Calculated properties

| crystal | symmetry | system | method | remark | result | lab value |
|---|---|---|---|---|---|---|
| SrTiO3 | P4/mmm | N substituting for O (site 2 of 2), under +1.5% of biaxial strain in the (001) plane, 1 in 18 | PBE+U | - | calculated largest energy gap near the Fermi level 1.489 eV; calculated gap between the highest occupied and lowest unoccupied levels 0.304 eV | undoped SrTiO3 (perovskite): band gap = 3.2 eV (indirect, approximate) |
| trigonal Cl1 P1 Zr1 | No. 156 | sulfur on the chlorine site (S$_{Cl}$), 1-in-9 doping, with +2.4% equibiaxial strain parallel to (0001) | PBE+D3(BJ) | - | calculated largest energy gap near the Fermi level 1.469 eV; calculated gap between the highest occupied and lowest unoccupied levels 0.000 eV | - |
| Al2CS | R3m | neutral Al vacancy (3-fold site), 28-atom cell | SCAN | doubtful | calculated largest energy gap near the Fermi level 0.746 eV | - |
| cubic Cu$_{3}$VSe$_{4}$ (copper vanadium selenide) | No. 215 | - | PBE | - | calculated largest energy gap near the Fermi level 0.855 eV; calculated gap between the highest occupied and lowest unoccupied levels 0.855 eV | - |